Computed values

Ti(N(CH₃)₂)2 adsorbed on Al₃Ti(110) terminated by a plane of Al atoms by rev-vdW-DF2 -> shortest bond from adsorbate Ti to surface Ti 2.60 Å, shortest bond from adsorbate Ti to surface Al 2.83 Å, shortest bond from adsorbate N to surface Al 2.02 Å, Ti-N bond length within the adsorbate 2.10 Å, C-N bond length within the adsorbate 1.48 Å
Ti(CH3)CpCl2 adsorbed on Al-terminated γ-TiAl(110) by rev-vdW-DF2 -> shortest bond from adsorbate Ti to surface Ti 2.69 Å, shortest bond from adsorbate Ti to surface Al 2.75 Å, shortest bond from adsorbate C to surface Al 2.16 Å, shortest bond from adsorbate Cl to surface Al 2.40 Å, longest Ti-C bond length within the adsorbate 2.65 Å, longest C-C bond length within the adsorbate 1.46 Å